Calculated properties

r2SCAN+D3(BJ)-ATM run on Ti2InGa (P4/mmm) finished: DOS within ~0.4 eV of E_F = 0.671 states/eV per atom
HISS run on tetragonal Ca2RuIr3Si4 (P-4m2), Fe_{Ru} center, 1 in 4 finished: DOS within ~0.4 eV of E_F = 0.304 states/eV per atom